Gd4K6O9 (space group C2/m) | r²SCAN | cell volume per atom 17.4 A^3/atom
SiC: 4H-SiC with 2 Cl and 1 H added, in charge state +2, structure 2cd010 | PBEsol | E_rel (start = 0) -2.17 eV
Ba2LaTaO6 (space group P21/c) | r²SCAN | cell volume per atom 16.2 A^3/atom
GdY2Pd3 (space group P4/mmm) | r²SCAN | density 8.39 g/cm³ | energy relative to the most stable decomposition products 40 meV atom⁻¹ | crystal binding energy relative to isolated atoms 4.95 eV per atom | DOS at the Fermi level 0.57 per eV per atom
PtBa (space group P-6m2), (11-21)-oriented surface | GGA-PBE | WF 2.06 eV
BaNaP7 (space group P2_1/m) | HSE | calculated bandgap 2.32 eV
PtLu (space group Cmcm), (010)-oriented surface | GGA-PBE | specific surface energy 1.10 J m-2
Ni2ZrCsP2 (space group P-3m1), face: (0 0 1) | a learned potential, on slabs that it relaxed and DFT didn't | area-weighted surface energy of the Wulff shape (MLIP-relaxed slabs, no DFT relaxation) 0.79 J m-2 | area fraction of the dominant facet family in the Wulff shape (MLIP-relaxed slabs, no DFT relaxation) 43 % | flatness of the equilibrium crystal shape from slabs relaxed with a machine-learning potential rather than DFT 1.79 | elongation of the equilibrium crystal shape from slabs relaxed with a machine-learned potential rather than DFT 1 | sphericity Ψ of the Wulff construction from slabs optimized with a machine-learned interatomic potential and not with DFT 0.87 | {001} contribution to the surface area of the equilibrium crystal shape (ECS), from slabs optimized with an ML potential rather than DFT 43 %
cadmium thiogallate (CdGa2S4) (space group I-4) | HSE06+D3 | net spin moment 0.00 Bohr magnetons per atom
LuSI (space group Pmmn) | rev-vdW-DF2 | density 5.75 g/cm³ | energy relative to the most stable decomposition products -15 meV atom⁻¹; vs experimental value: LuSI (hexagonal): density 5.7 g/cm³ (X-ray density)
Rh4La5P (space group Immm) | r²SCAN | cell volume per atom 24.7 A^3/atom
Hf4CS (space group R3m) | r²SCAN | density 11.94 g/cm³ | energy relative to the most stable decomposition products 25 meV atom⁻¹ | crystal binding energy relative to isolated atoms 6.97 eV per atom | DOS at the Fermi level 0.34 per eV per atom
Ga5Co2Pr (space group Immm) | r²SCAN | density 7.59 g/cm³ | DOS at the Fermi level 0.50 per eV per atom
CuGdOSe (space group P4/nmm) | r²SCAN | net spin moment 0.00 Bohr magnetons per atom
Ga4Ta (space group Im-3m) | r²SCAN | formation energy per atom 0.03 eV per atom
Cu3ErCa2 (space group Amm2), face: (0 0 1) | PBEsol, with faces that a learned potential relaxed and DFT didn't | energy of formation of a 5 nm nanocrystal based on surface slabs optimised with an ML potential instead of DFT 0.050 eV per atom
MgO: MgO with 3 N added, in charge state +1, structure 30c75d | PBEsol | E_rel (start = 0) -4.29 eV
silver perrhenate (AgReO4) (space group I4_1/a) | r²SCAN | hole self-trapping energy 0.25 eV | energy of the self-trapped hole level above the valence band maximum 0.78 eV
CuW2Ti (space group P4/nmm), (001)-oriented surface | learned potential, on a structure that it relaxed and DFT didn't | MLIP adsorption energy of H (MLIP-relaxed structure, no DFT relaxation) -0.57 eV | ML-potential ΔE_ads(CH3) on the ML-relaxed, not DFT-relaxed, structure 0.13 eV | E_ads(H) − E_ads(CH3) (ML potential energies and geometry, not DFT-relaxed) -0.69 eV
GaTlSiTe4 (space group I-4), (112)-oriented surface, against: TiO2 | r²SCAN | semilocal IP 5.43 eV | semilocal electron affinity χ = E_vac − E_C 3.99 eV
Re2RuOs2 (space group Ama2) | GGA-PBEsol | net spin moment 0.00 Bohr magnetons per atom
TaAgS3 (space group Cmcm) | r²SCAN | density 6.86 g/cm³ | energy relative to the most stable decomposition products 0 meV atom⁻¹ | crystal binding energy relative to isolated atoms 4.74 eV per atom | DOS at the Fermi level 0.01 per eV per atom; vs experimental value: TaAgS3 (phase not stated): density 6.82 g/cm³ (orthorhombic, layered)
BeIr2 (space group I4/mcm), (101)-oriented surface | GGA-PBE | WF 5.13 eV
Ru2MoZrP2 (space group P2_1/m), (101)-oriented surface | PET-MAD, on structures that it relaxed and DFT didn't (remark: on (101), nearest to Ru and Zr) | dissociative adsorption barrier of gas-phase N2 (MLIP, on MLIP-relaxed structures) 0.56 eV | MLIP activation barrier E_a for dissociation of adsorbed N2 at MLIP-optimized geometries 1.84 eV | MLIP transition-state energy for N2 dissociation on MLIP-relaxed structures 0.56 eV | MLIP energy of adjacent coadsorbed N2 fragments (MLIP-relaxed structures) -0.83 eV